Computed values

According to r²SCAN+rVV10, Cmmm BiTi₈O₇(010) on top of P-4m2 AlInP₂(100) [zincblende (110)] has a shortest interatomic distance across the interface of 2.62 Å and an interfacial dipole shift of -1.54 eV.
At the r²SCAN+rVV10 level, Pm-3m FeCo(110) on top of P6₃/mmc AgAlO₂(10-10) shows a shortest interatomic distance across the interface of 1.91 Å and an interfacial dipole shift of 0.0862 eV.
At the r²SCAN+rVV10 level, P6₃/mmc Hf(10-11) on top of P2₁/c Ca₃WO₆(10-1) shows a shortest interatomic distance across the interface of 2.06 Å and an interfacial dipole shift of 1.22 eV.
At the r²SCAN+rVV10 level, P-3m1 MgO2H2(0001) on Fd-3m Si(100), fit 2 shows a shortest interatomic distance across the interface of 2.53 Å and an interfacial dipole shift of -0.632 eV.
According to r²SCAN+rVV10, P6₃/mmc Zn(0001) on top of I4₁/a SrWO₄(001) has a shortest interatomic distance across the interface of 2.25 Å and an interfacial dipole shift of 0.543 eV.
At the r²SCAN+rVV10 level, P4/nmm HfSiS(001) on top of P-4m2 AlInP₂(001) [zincblende (100)] shows a shortest interatomic distance across the interface of 2.87 Å and an interfacial dipole shift of -0.210 eV.
According to r²SCAN+rVV10, P4/nmm ZrSiSe(001) on top of R3m GeTe(11-20) has a shortest interatomic distance across the interface of 3.30 Å and an interfacial dipole shift of 0.154 eV.
At the r²SCAN+rVV10 level, Pm-3m Ti₃InN(111) on top of P6₃/mmc MoSe₂(0001) shows a shortest interatomic distance across the interface of 2.55 Å and an interfacial dipole shift of -0.0364 eV.
At the r²SCAN+rVV10 level, Fm-3m Pd(100) on I4/mmm Sr2TiO4(001) shows a shortest interatomic distance across the interface of 2.18 Å and an interfacial dipole shift of 3.03 eV.
According to r²SCAN+rVV10, Fm-3m TbTe(100) on top of I-42d AgGaSe₂(101) has a shortest interatomic distance across the interface of 2.85 Å and an interfacial dipole shift of -1.15 eV.
According to r²SCAN+rVV10, P-3m1 Ti₂O(0001) on top of F-43m InAs(111)A has a shortest interatomic distance across the interface of 2.49 Å and an interfacial dipole shift of 0.454 eV.
At the r²SCAN+rVV10 level, I4/mmm TiAl₃(001) on top of Cmcm Gd₃NbO₇(010) shows a shortest interatomic distance across the interface of 1.79 Å and an interfacial dipole shift of 0.468 eV.
According to r²SCAN+rVV10, Fm-3m VN(100) on top of P-3m1 MgAl₂C₂(10-11), fit 3 has a shortest interatomic distance across the interface of 1.92 Å and an interfacial dipole shift of 0.280 eV.
According to r²SCAN+rVV10, I4/mmm La₂BiO₂(103) on top of P-62m Pd₂Si(10-10) has a shortest interatomic distance across the interface of 1.66 Å and a work function of La₂BiO₂ minus that of Pd₂Si of -1.07 eV.
At the r²SCAN+rVV10 level, Pm-3m MgAg(100) on top of Fm-3m CaO(100) shows a shortest interatomic distance across the interface of 2.13 Å and an interfacial dipole shift of 3.04 eV.
At the r²SCAN+rVV10 level, Fm-3m Al(100) on I41/amd HfSiO4(101), fit 3 shows a shortest interatomic distance across the interface of 1.79 Å and an interfacial dipole shift of 1.37 eV.
At the r²SCAN+rVV10 level, Fd-3m Bi₂Ir₂O₇(111) on top of R-3m Bi₂GeTe₄(0001) shows a shortest interatomic distance across the interface of 2.73 Å and an interfacial dipole shift of -0.286 eV.
According to r²SCAN+rVV10, I4/m Hf5Te4(110) on P4/nmm CaHI(001) has a shortest interatomic distance across the interface of 3.52 Å and an interfacial dipole shift of 0.314 eV.
At the r²SCAN+rVV10 level, P2₁3 PdGa(111) on top of P6₃/mmc MoSe₂(0001) shows a shortest interatomic distance across the interface of 2.60 Å and an interfacial dipole shift of 0.252 eV.
According to r²SCAN+rVV10, Cmcm ZrSi(111) on Fm-3m ZrO2(111) has a shortest interatomic distance across the interface of 1.80 Å and an interfacial dipole shift of 0.481 eV.
According to r²SCAN+rVV10, Pm-3m LuMg(100) on top of Fm-3m BaO(100) has a shortest interatomic distance across the interface of 2.03 Å and an interfacial dipole shift of 2.44 eV.
According to r²SCAN+rVV10, Fm-3m Al(111) on top of F-43m TiPtGe(110), fit 2 has a shortest interatomic distance across the interface of 2.54 Å and an interfacial dipole shift of 0.0627 eV.
According to r²SCAN+rVV10, Pm-3m ScPt(110) on F-43m BeSe(110) has a shortest interatomic distance across the interface of 2.37 Å and an interfacial dipole shift of -0.382 eV.
At the r²SCAN+rVV10 level, Pm-3m YPt₃(110) on top of P-4m2 Ga₂AsP(100) [zincblende (110)] shows a shortest interatomic distance across the interface of 2.22 Å and an interfacial dipole shift of 0.512 eV.